First-principles data

Within r²SCAN+rVV10, a shorted capacitor of polar (Pca21) Hf0.5Zr0.5O2 (001) between Ti-ended TiN(111) electrodes (8 cation planes thick, ordered alloy, rock-salt TiN strained to fit the film, single domain, polarization counted from cubic fluorite, with Sn in place of all the outermost cations at its top interface, polarized toward the top interface, at the interface that the polarization points away from) (remark: not checked against measurements; an interface reacted) is found to have an areal density of O(film)–Ti(electrode) contacts of 22.7 per nm², a closest O(film)···Ti(electrode) contact of 2.07 Å, an average O(film)–Ti(electrode) contact distance of 2.15 Å, an areal density of Zr(film)–Ti(electrode) contacts of 13.9 per nm², a closest Zr(film)···Ti(electrode) contact of 2.94 Å and an average Zr(film)–Ti(electrode) contact distance of 3.49 Å.